Computed values

We ran DFT (r2SCAN) on an O atom (bonded to 4 Zn; 3.05 Å from the defect) at an O vacancy (charge +2; the missing O was bonded to 2 In and 2 Zn; nearest metals Zn at 2.2 Å, In at 2.5 Å, Zn at 2.6 Å, In at 2.6 Å and Zn at 3.3 Å) in amorphous oxide of In and Zn in the atomic ratio 1:2 (remark: such values missed their lab check; a learned potential made the glass) and found that its ¹⁷O quadrupole coupling constant (C_Q) is -3.05 MHz and its quadrupolar asymmetry is 0.76. When CH3O adsorbed on PF3-precovered Ir(111) with 2.9 PF3 per nm² (surface cell area 1.03 nm²) is calculated with rev-vdW-DF2 (remark: this method missed its lab check on clean surfaces), the formation energy relative to CH4(g), H2O(g) and H2(g) is 1.11 eV and the change in adsorption energy relative to the clean surface (positive = weaker binding) is -0.01 eV. We ran DFT (PBEsol) on the band of the O-H stretch of weakly hydrogen-bonded OH bonded to Si (the lower in wavenumber of 2 such; 2 modes per cell) at the reacting site before the step O-HfCl3* + Me2NNH2 → O-HfCl2(NHNMe2)* + HCl (earlier: HfCl4 binds at O-H and loses Cl as HCl) on Q³ α-cristobalite SiO2(101) surface (4.9 SiOH nm⁻²) (cell area 1.6 nm²) (remark: not checked against measurements; rough, from few k-points) and found that its IR intensity per cell summed over both in-plane directions is 990 km/mol. We ran r²SCAN molecular dynamics on one impact of a neutral 75 eV Ar atom on fluorinated monoclinic HfO2(-111) surface with 18.3 F atoms per nm² (normal incidence, impact parameter 1.14 Å to F (1.0 Å above the top) and 1.30 Å to Hf (0.5 Å below the top), slab at 0 K) (remark: not checked against measurements; a longer run might end differently; one trajectory, not a mean) and found that its relaxed argon depth below the host's highest atom, negative above it, for the atom that stays is -3.0 Å, its distance from the Ar that stays to the nearest F atom (after relaxing) is 3.32 Å, its number of lost slab bonds between the atoms that remain, after relaxing is 7 and its number of new slab bonds among the atoms that stay, after relaxing is 8. When a Zr_{i} center in monoclinic ZrO2 (P21/c) (μ_tot(q = +1) = 1 μB, μ_tot(q = 0) = 0 μB) is calculated with hybrid DFT (HSE06) (remark: such values missed their lab check), the reorganisation energy λ for q = +1, starting at the q = 0 equilibrium geometry is 0.62 eV, the Huang–Rhys factor S for relaxation in charge state +1 from the geometry of charge state 0 is 15, the accepting-mode phonon energy ħΩ for charge state +1, along the +1/0 configuration coordinate is 30 meV, the reorganisation energy λ for q = 0, starting at the q = +1 equilibrium geometry is 0.58 eV, the Huang–Rhys factor S for relaxation in charge state 0 from the geometry of charge state +1 is 14 and the accepting-mode phonon energy ħΩ for charge state 0, along the +1/0 configuration coordinate is 29 meV. When a single Ir adatom at a B step (with a triangular microfacet) of Hf(0001) is calculated with transition-state theory on RPBE with PBEsol's prefactor (remark: the same calculation in r2SCAN+rVV10 missed its lab check on barriers; the adatom is metastable, as it's lower once it enters or rearranges the surface), the terrace hopping rate per path at 25 °C is 8.9e+06 s⁻¹, the terrace hopping rate per path at 100 °C is 1.1e+08 s⁻¹, the terrace hopping rate per path at 250 °C is 2e+09 s⁻¹ and the terrace hopping rate per path at 400 °C is 9.7e+09 s⁻¹. We ran r²SCAN on r²SCAN+rVV10 geometries on a C atom (bonded to 3 H and Si; one of 3 alike) of intact adsorbed SiHMe3 on clean (100) facet of the cubic polymorph of TaN (distorted structure) (at a coverage of 0.65/nm²) (remark: the thin slab distorts; the surface is metastable, as it has a lower form; at best metastable, as a reacted form is lower) and found that its Q_Bader of C (ground state) is -0.81 e and its max–min spread in initial-state C 1s chemical shifts among like atoms is 0.09 eV. We ran RPBE ΔSCF on r²SCAN+rVV10 geometries on an O atom (in a molecule with no bond to the surface; bonded to C and Si) of intact adsorbed SiMe3(OMe) on Ru(0001)-(2×2) with 0.25 ML of O in hcp sites (at a coverage of 0.99/nm²) (remark: not checked against measurements) and found that its core-level O 1s binding-energy shift (relative to O bonded to C and Si in gaseous SiMe3(OMe), after adding the adsorbate-free surface's work function) is -0.53 eV.